compound & space group & case & functional & remark & result & experiment \\
\hline
TiAlV2C4 & P-1 & neutral Al vacancy, 32-atom cell, from the pure elements & r2SCAN & - & formation energy 4.21 eV & - \\
tetragonal GaMg$_5$Sn & P4/mmm, no. 123 & neutral antisite Ga on the Sn sublattice (Ga$_{\mathrm{Sn}}$), 28 atoms per supercell & rMS-RPBEl & - & density of states within about 0.4 eV of the Fermi level 0.308 states/eV per atom & - \\
cubic Ba$_4$O$_{12}$PbSn$_3$ & Im$\bar{3}$m, no. 229 & - & PBEsol & - & calculated widest gap near the Fermi level 0.478 eV; calculated gap between filled and empty levels 0.000 eV & - \\
monoclinic FeMnS$_3$ & P2$_1$/m, no. 11 & - & MACE-MPA-0 (machine-learned potential) & - & bulk modulus 56 GPa & - \\
CaFeO2 & P4/mmm & - & AM05 & doubtful: it includes the strain energy of another functional's geometry & energy of mixing from CaO and FeO in the Fm-3m structure 134.5 meV/atom & - \\
cubic CuMn$_4$S$_8$ & F$\bar{4}$3m, no. 216 & - & WC & not the ground state; doubtful: it includes the strain energy of another functional's geometry & formation energy -0.66 eV/atom & - \\
tetragonal Al$_6$Ni$_5$Pt & P4/mmm, no. 123 & neutral Al vacancy (V$_{\mathrm{Al}}$) (site 2 of 3), 48-atom cell, μ$_i$ = μ$_i$(pure element) & r2SCAN & - & formation energy 1.87 eV & - \\
orthorhombic AlCa$_2$Ga & Cmcm, no. 63 & Si on the Al site (Si$_{\mathrm{Al}}$), 1 out of 8 & r2SCAN & - & substitution energy 0.13 eV & - \\
hexagonal MoN$_2$Zn (11$\bar{2}$0) surface & P6$_3$mc, no. 186 & 7.2 Å thick film & HSEsol & - & calculated band gap 0.64 eV & - \\
MoWRu4Ni4 & Amm2 & - & HSE06 & - & formation energy 0.29 eV/atom & - \\
orthorhombic Co$_4$NiPd & Amm2, no. 38 & - & r2SCAN & - & formation energy 0.04 eV/atom & - \\
tetragonal CCrFe$_2$Ga & P4/mmm, no. 123 & neutral antisite Fe on the Cr sublattice (Fe$_{\mathrm{Cr}}$), 30 atoms per supercell & r2SCAN & - & mean outward shift of the defect site's first shell of neighbours -0.062 Å; largest shift of a host atom 0.080 Å & - \\
Sr4CaTe5 & I4/mmm & (110) surface, 9.8 Å film & r2SCAN+D4 & - & calculated band gap 2.30 eV & - \\
hexagonal In$_3$Pd$_2$PtY$_3$ & P$\bar{6}$2m, no. 189 & - & MACE-MPA-0 (machine-learned potential) & - & volume 22.4 Å³/atom & - \\
rhombohedral NiRuSi$_2$Ta$_2$ (11$\bar{2}$0) surface & R3m, no. 160 & 8.1 Å thick film & r2SCAN & - & surface energy 2.59 J/m2 & - \\
tetragonal Sn$_3$Sr$_2$Zn$_5$ & P4mm, no. 99 & - & r2SCAN+D3(BJ) & - & density of states within about 0.4 eV of the Fermi level 0.247 states/eV per atom & - \\
trigonal BaBiHMg (11$\bar{2}$0) surface & P3m1, no. 156 & 7.2 Å thick film & HISS & - & ionization potential 4.63 eV & - \\
orthorhombic AgCu$_4$Ni$_2$Pt & Pmm2, no. 25 & - & PBEsol & - & longitudinal speed of sound in a polycrystal 4.898 km/s; transverse speed of sound in a polycrystal 2.392 km/s; elastic Debye temperature 347.0 K & - \\
orthorhombic GdPd$_2$Si (001) surface & Pnma, no. 62 & 8.3 Å thick film & PBEsol & - & density of states within about 0.2 eV of the Fermi level 0.753 states/eV per atom; spin polarisation near the Fermi level -33.73 %; largest spin moment on one atom 7.002 μB & - \\
BaZrAs2O8 & P-3 & Ti substituting for As, 1 in 6 & PBEsol & - & substitution energy -2.69 eV & - \\
NbW2S3Te3 & Cm & sheet, 2 layers & HSE06 & - & density of states within about 0.2 eV of the Fermi level 0.292 states/eV per atom & - \\
tetragonal Mn$_4$P$_2$U & P4$_2$/mnm, no. 136 & - & PBEsol & - & density of states within about 0.4 eV of the Fermi level 1.506 states/eV per atom; shear modulus (Hill average) 79.60 GPa; Young's modulus (Hill average) 216.3 GPa; elastic constant C11 305.5 GPa; elastic constant C12 261.7 GPa; elastic constant C13 199.2 GPa & - \\
hexagonal B$_4$HfZr (11$\bar{2}$0) surface & P6/mmm, no. 191 & 9.4 Å thick film & HSE06 & doubtful: it includes the strain energy of another functional's geometry & surface energy 3.91 J/m2 & - \\
monoclinic Sb$_6$Y$_5$Zr & C2/m, no. 12 & neutral interstitial Y (Y$_{\mathrm{i}}$), 36 atoms per supercell & r2SCAN & - & largest shift of a host atom 2.629 Å & - \\
Ba4Sn3GeO12 & P1 & - & LDA & doubtful: it includes the strain energy of another functional's geometry & formation energy -2.51 eV/atom & - \\
rhombohedral In$_2$ScSe$_4$ & R$\bar{3}$m, no. 166 & two-dimensional (2D) nanosheet, 1-layer-thick film & rev-vdW-DF2 & - & calculated band gap 0.00 eV & - \\
tetragonal La$_2$PSb$_2$Sc$_2$ (100) surface & I4/mmm, no. 139 & 9.6 Å thick film & r2SCAN & - & density of states within about 0.2 eV of the Fermi level 1.129 states/eV per atom & - \\
monoclinic Fe$_5$Ni$_7$ & C2/m, no. 12 & - & MACE-MPA-0 (machine-learned potential) & - & lowest optical phonon at the zone centre (negative if imaginary) 136.7 cm⁻¹ & - \\
monoclinic Cd$_2$MgSe$_6$Zn$_3$ & Cm, no. 8 & - & LDA & doubtful: it includes the strain energy of another functional's geometry & formation energy -0.69 eV/atom & - \\
monoclinic Co$_2$La$_3$Sn$_7$ & P2/m, no. 10 & neutral antisite Sn on the Co sublattice (Sn$_{\mathrm{Co}}$), 24 atoms per supercell & PBEsol & - & density of states within about 0.4 eV of the Fermi level 0.492 states/eV per atom & - \\
trigonal Si$_3$Sn & P3m1, no. 156 & Al on the Sn site (Al$_{\mathrm{Sn}}$) (site 2 of 2), 1 out of 8 & r2SCAN+SOC & - & density of states within about 0.4 eV of the Fermi level 0.090 states/eV per atom & - \\
hexagonal O$_3$W & P6$_3$/mcm, no. 193 & N on the O site (N$_{\mathrm{O}}$) (next to 1 W), 1 out of 18 & PBE0 & - & calculated widest gap near the Fermi level 2.132 eV; calculated gap between filled and empty levels 2.132 eV; net spin moment of the cell 1 μB; largest spin moment on one atom 0.628 μB & undoped O3W (P21/c): band gap = 2.8 eV (approximate) \\